DFT results

With rVV10, we obtain for CuLaOSe(100) surface (P4/nmm, tetragonal) (8.1 Å slab) a computed band gap of 1.3 eV. Experimentally, bulk CuLaOSe (ZrCuSiAs type, P4/nmm) has a band gap of 2.8 eV. Calculations on a sheet of In4S3Te3 (Cm) (2 layers) with PBE+D3(BJ) yield a mean distance to the nearest neighbour of 2.613 Å, a height between the outermost atoms of 16.71 Å and a mean spacing of the layers of 9.556 Å. With PBEsol, we obtain for the (11-20) surface of Si2CGe (P3m1) (8.6 Å film) a surface energy of 0.4 J/m2. Calculations on ordered Ba₃Si₀.₅Ge₀.₅O₅ (I-42m, tetragonal) with SevenNet-l3i5 (machine-learned potential) yield a volume of 18 Å³/atom. With revPBE, we obtain for MoTi(010) surface (Cmmm, orthorhombic) (13.9 Å slab) a density of states within about 0.2 eV of the Fermi level of 1.272 states/eV per atom. Calculations on ordered Cs₁.₅Rb₀.₅LiInCl₆ (R3m, rhombohedral) with vdW-DF yield a hole mass (harmonic mean over directions) of 1.913 m_e and an energy of mixing from Cs2LiInCl6 and Rb2LiInCl6 in the R-3m structure of 1.010 meV/atom. Calculations on the (100) surface of ZrGeO4 (Cmmm) (13.1 Å film) with HSE06@PBE yield a computed band gap of 2.9 eV. With PBE, we obtain for BeCo (Pm-3m) (remark: doubtful: the average over energy may be far from the value at the Fermi level itself, and can even change the other way) a density of states within about 0.4 eV of the Fermi level of 0.921 states/eV per atom and a spin polarisation near the Fermi level of -38.42 %. Calculations on the (110) surface of Ba2S3 (I41md) (8.6 Å film) with PBE yield an ionization energy of 4.1 eV. Calculations on an I(Te) center (site 3 of 7) in ordered MoSe₀.₂₅Te₁.₇₅ (P3m1, trigonal) (1 of 21 replaced) with rev-vdW-DF2 yield a substitution energy of 0.6 eV. Calculations on gamma-AlTi(110) surface (17.9 Å slab) with PBE yield a density of states within about 0.2 eV of the Fermi level of 0.967 states/eV per atom. Calculations on SnGeSi4O12 (C222) with PBEsol yield a formation energy of -2.4 eV/atom.